Computed values

r2SCAN+D3(BJ) run on Sb2SeTe2 in R3m, rhombohedral, +2% [11-20] uniaxial strain finished: energy difference ΔE with respect to the unstrained lattice = 2.126 meV atom⁻¹, σ (uniaxial, tension positive) = 1.111 GPa
HSEsol run on α-FeBiO3 finished: calculated E_gap = 3.25 eV
PBE+D3(BJ) run on SnHfS2Se2 in P3m1, trigonal finished: reciprocal of the direction-averaged inverse hole effective mass = 0.350 mₑ
HSE06@PBE run on In5Y3N8 in Cmm2, orthorhombic finished: calculated smallest direct gap = 2.075 eV
DFT (r2SCAN) run on SnCsBrI2 perovskite in P4/mmm, tetragonal finished: reciprocal of the direction-averaged inverse hole effective mass = 0.048 mₑ
DFT (LDA) run on Nb2CN in P4/mmm, tetragonal finished: average DOS within approximately ±0.2 eV of the Fermi level = 0.444 states/eV per atom, avg. Fermi velocity v_F = 7.776 10⁵ m/s
PET-OMat-S (machine-learned potential) run on NiPtIr2Si4 in Pm, monoclinic, (001) in-plane biaxial strain of -3% finished: energy difference ΔE with respect to the unstrained lattice = 27.03 meV atom⁻¹, average in-plane normal stress (+ tensile, − compressive) = -10.51 GPa
rigid-ion Morse (force field) run on ordered Zr0.5Ti0.5O2 in Cmmm, orthorhombic, (001) in-plane biaxial strain of +1.2% finished: V/N = 11.8 Å³/atom